Simulation summary

| Compound | Symmetry | System | Method | Remark | Result |
|---|---|---|---|---|---|
| orthorhombic ZrSi₂ | Cmcm | manganese impurity atoms dissolved, Δμ_i ≤ 0 and vacancy E_f ≥ 0 as the only bounds on the rich limits, no limits from other compounds | RPBE on r2SCAN geometries | the same calculation in r2SCAN missed its lab check | Q (V_Zr mechanism, equilibrium, Zr-rich, from the most stable site) 9.52 eV; activation energy for Zr-vacancy-mediated diffusion at equilibrium under Si-rich conditions, referenced to the most stable site 6.20 eV |
| ZrB2 | P6/mmm | dissolved Ge, rich limits set by the pure elements or spontaneous vacancies, ignoring other compounds | RPBE on r2SCAN geometries | the same calculation in r2SCAN missed its lab check; may not be converged with the cell's size; this route is in doubt | Q (V_Zr mechanism, equilibrium, Zr-rich, from the most stable site) 12.94 eV; activation energy for Zr-vacancy-mediated diffusion at equilibrium under B-rich conditions, referenced to the most stable site 5.75 eV |
| cubic ZrC | Fm3̄m | sodium impurity atoms dissolved, Δμ_i ≤ 0 and vacancy E_f ≥ 0 as the only bounds on the rich limits, no limits from other compounds | optB86b-vdW on r2SCAN geometries | the same calculation in r2SCAN missed its lab check | Q (V_Zr mechanism, equilibrium, Zr-rich, from the most stable site) 10.28 eV; activation energy for Zr-vacancy-mediated diffusion at equilibrium under C-rich conditions, referenced to the most stable site 9.09 eV |